DFT results

HSE06 + transition-state theory with a kT/h prefactor run on a Ge dangling bond (backed by two Si and one Ge) near the interface of SiO2 on relaxed Si0.5Ge0.5(001), 0.9 Å into the Si0.5Ge0.5 from interface 1, total charge 0, reaction: Ge-H → bare Ge + H in a nearby bond (remark: one path at one site in one model; the products have a lower arrangement; this method missed its lab check) finished: log10(k_rev/s⁻¹) with zero-point energy correction at 125 °C = 9.3, log10(k_rev/s⁻¹) with zero-point energy correction at 400 °C = 11.0
r²SCAN+rVV10 + transition-state theory with a kT/h prefactor run on Si dangling bond (Si_2O≡Si•) near the interface of the HfO₂/SiO₂ stack with Si(001) (model 2), 0.5 Å into the Si from interface 1, the upper (001) face of Si against SiO2, total charge 0, reaction: Si• + HF → Si-F + H (remark: one path at one site in one model; the released atom ends up bonded, not free; not checked against measurements) finished: log10(k_rev/s⁻¹) with zero-point energy correction at 125 °C = -24.4, log10(k_rev/s⁻¹) with zero-point energy correction at 400 °C = -8.9